First-principles data

With r²SCAN+rVV10, we obtain for the SiCl4 + clean bixbyite In2O3(111) system (coverage 0.56 per nm², intact) (remark: at best metastable, as a reacted form is lower in r2SCAN+rVV10) an adsorbate charge state from Bader charge analysis (net charge, electron gain negative) of 0.02 e and a ΔE_vac on adsorption of -0.36 eV.